Q: What does DD-PBE0 on HSE06 geometries give for a Ta substitutional on Zr in m-ZrO2 (charge 0, spin 1/2, about C1 symmetry, nucleus: O with 1 Ta at 2.05 Å and 2 Zr at 2.05 to 2.17 Å, 2.05 Å from the atom with the most spin)?
A: The isotropic ¹⁷O hyperfine coupling a is 3.52 MHz, the axial ¹⁷O hyperfine coupling b (A∥ = a + 2b) is -2.47 MHz, the quadrupole coupling eQVzz/h of ¹⁷O is -1.34 MHz and the net spin on the atom (in its Voronoi cell) is 0.029 electrons.

Q: What does PBEsol on HSE06 geometries give for a Ta substitutional on Al in α-Al2O3 (charge +1, spin 1/2, about C1 symmetry, nucleus: O with 3 Al at 1.85 to 1.99 Å and 1 Ta at 2.01 Å, 2.01 Å from the atom with the most spin)?
A: The isotropic ¹⁷O hyperfine coupling a is 2.01 MHz, the axial ¹⁷O hyperfine coupling b (A∥ = a + 2b) is -7.59 MHz, the quadrupole coupling eQVzz/h of ¹⁷O is 2.51 MHz and the net spin on the atom (in its Voronoi cell) is 0.073 electrons.

Task: estimate the r²SCAN on HSE06 geometries result for a F substitutional on O adjacent to a Sn substitutional on Hf in monoclinic HfO2 in P21/c (charge 0, spin 1/2, on the O site with 3 Hf at a mean 2.08 Å, about C1 symmetry, nucleus: O with 3 Hf at 2.12 to 2.22 Å and 1 Sn at 2.32 Å, 2.32 Å from the atom with the most spin) (remark: this charge is never the stable one; in a test radical the isotropic part was over 25% off the all-electron value).
Answer: isotropic ¹⁷O hyperfine coupling a -50.2 MHz and axial ¹⁷O hyperfine coupling b (A∥ = a + 2b) -8.56 MHz

Task: estimate the HSE result for N on O's site next to Si on Hf's site in HfZrO4 in Pc (polar orthorhombic phase, Hf and Zr in alternate (001) planes, charge +2, spin 1/2, on the O site with 2 Hf and 2 Zr at a mean 2.19 Å, about C1 symmetry, nucleus: O with 1 Hf at 2.05 Å and 2 Zr at 2.05 to 2.13 Å, 2.87 Å from the atom with the most spin).
Answer: isotropic ¹⁷O hyperfine coupling a -3.22 MHz, axial ¹⁷O hyperfine coupling b (A∥ = a + 2b) -1.25 MHz, quadrupole coupling eQVzz/h of ¹⁷O 1.16 MHz, field-gradient asymmetry η 0.88, net spin on the atom (in its Voronoi cell) 0.006 electrons and net p spin on the atom (in its PAW sphere) 0.005 electrons